DFT results

According to HSE06, the F–Zr complex (F_i–Zr_In) in bixbyite In2O3 (charge +1, spin 1/2, on the In site with 6 O at a mean 2.19 Å, about C1 symmetry, nucleus: In with 6 O at 2.11 to 2.22 Å, 4.67 Å from the atom with the most spin) (remark: a lower, rearranged state exists; the isotropic part lacks core polarization) has a ¹¹⁵In HFC tensor principal value closest to zero of -16.3 MHz, a principal ¹¹⁵In hyperfine coupling constant of intermediate magnitude of -19.4 MHz and a ¹¹⁵In HFC tensor principal value of greatest magnitude of -19.4 MHz.